DFT results

[DFT (PBEsol)] (081)-oriented Fe₂Al₂SiB₆ surface (space group #65): work function = 4.5 eV
[r2SCAN with the gap of HSE06, with independent particles] SrBi₂O₄ (strontium bismuth oxide) (space group #12), gap: HSE06, wavelength: 193, period: 100, width: 30, height: 120: film's refractive index n at 193 nm = 2.23, film's extinction coefficient k at 193 nm = 1.18
[strained cells' stresses (r2SCAN)] GaPON₂ (space group #4), temperature: 300, bands: hse06, carriers: electrons, doping: 19: longitudinal modulus, as AMSET was given it = 181 GPa
[a learned potential, in random cells that it relaxed and DFT didn't] ZnBe₄Te₅ (zinc beryllium telluride) (space group #160), pair: Be Zn: ordering energy by a learned potential, in cells that it relaxed and DFT didn't = -8 meV per atom
[HSE06 hybrid DFT] LaGdCuTiO₆ (space group #4): calculated band gap = 3.4 eV
[r2SCAN meta-GGA] ordered Hf₀.₇₅Zr₀.₂₅O₂ (space group #1): static dielectric constant = 23
[r2SCAN+U] MgNiMnF₆ (magnesium nickel manganese fluoride) (space group #102) (remark: the magnetic order is undecided): largest atomic moment = 4.25 μB, magnetisation = 0.00 T, lead of parallel spins over the best other order = -11 meV per magnetic atom
[Boltzmann equation in r2SCAN] P₂O₅ (space group #15), temperature: 300, grain: 20: mean lattice thermal conductivity at 300 K by the Boltzmann equation in r2SCAN = 21.68 W/(m K), lattice thermal conductivity in its worst direction at 300 K by the Boltzmann equation in r2SCAN = 16.40 W/(m K), ratio of the best direction's lattice thermal conductivity to the worst's at 300 K by the Boltzmann equation in r2SCAN = 1.76, mean width of the phonons, as a share of their frequency, at 300 K by the Boltzmann equation in r2SCAN = 0.89 %, share of the lattice thermal conductivity that is tunnelling between modes at 300 K by the Boltzmann equation in r2SCAN = 2.12 %, mean lattice thermal conductivity in r2SCAN at 300 K in grains of 20 nm = 8.6 W/(m K)
[r2SCAN meta-GGA] Zr3BeB5 (space group P-62m), spin-orbit: if heavy: phonon-limited resistivity at 300 K along the best direction in r2SCAN, with any correction for spin-orbit coupling = 8.08 μΩ cm, ratio of the highest to the lowest resistivity by direction in r2SCAN, with any correction for spin-orbit coupling = 1.42, phonon-limited resistivity at 77 K by Ziman's formula in r2SCAN, with any correction for spin-orbit coupling = 0.48 μΩ cm, rise of the phonon-limited resistivity with temperature at 300 K in r2SCAN, with any correction for spin-orbit coupling = 0.504 % per K, Drude lifetime of the electrons at 300 K = 24.1 fs, plasma energy in r2SCAN = 4.76 eV
[r2SCAN, from the optical spectrum] Be₁₂SiB₆ (space group #1): plasma energy of the free electrons = 5.17 eV
[HSE06 hybrid DFT] Be₂Ge₃O₈ (space group #31): calculated least direct gap = 4.28 eV
[r2SCAN meta-GGA] (101)-oriented Na₃BSe₃ surface (space group #14): surface energy = 0.3 J/m2
[r2SCAN meta-GGA] CaSn(BO3)2 (space group R-3): shear modulus = 64 GPa, Young's modulus = 165 GPa
[r2SCAN meta-GGA] Sn2IrO6 (space group P42/mnm), temperature: 300: share of the heat-carrying phonons' scattering that is by four-phonon collisions at 300 K by the Boltzmann equation in r2SCAN = 3.6 %, free path beyond which half of the heat is carried at 300 K by the Boltzmann equation in r2SCAN = 106.2 nm, rise in the lattice thermal conductivity in r2SCAN at 300 K with one isotope of each element = 4.3 %
[HSE06 hybrid DFT] Ni10Ge3O16 (space group R-3m), temperature: 300: share of the heat-carrying phonons' scattering that is by four-phonon collisions at 300 K by the Boltzmann equation in HSE06 = 3.1 %, free path beyond which half of the heat is carried at 300 K by the Boltzmann equation in HSE06 = 107.0 nm
[HSE06 hybrid DFT] ZnInOF₃ (space group #38): calculated least direct gap = 4.07 eV
[r2SCAN meta-GGA] CaPo (space group P63/mmc): volume = 35 Å³/atom
[r2SCAN meta-GGA] Ba₁₁AlSb₃As₆ (space group #45): density = 5.06 g/cm³, energy above competing phases = 59 meV/atom, cohesive energy = 3.68 eV/atom
[r2SCAN meta-GGA] ScMg₄Ag₃In₂ intermetallic (space group #123): formation energy = -0.3 eV/atom
[r2SCAN meta-GGA] Pd₂Cu₁₁Zn₇ intermetallic (space group #47), (501) surface plane: surface energy = 1.3 J/m2
[r2SCAN+U] orthorhombic CuGeO3 (space group Pmma): net magnetic moment = 0.0 μB/atom
[r2SCAN meta-GGA] Ti₂Mo₂N₃ (titanium molybdenum nitride) (space group #139): net magnetic moment = 0.0 μB/atom
[DFT (PBEsol)] (011̄1)-oriented Po₂Te₃ surface (space group #152): surface energy = 0.3 J/m2
[r2SCAN meta-GGA] LiAgGa₂Se₄ (lithium silver gallium selenide) (space group #82), (102) surface plane: surface energy = 0.4 J/m2